CoPt3Ni2Ta3 [No. 44] was studied in MACE-MPA-0 (machine-learned potential), where its cell volume per atom equals 15.4 Å³ per atom.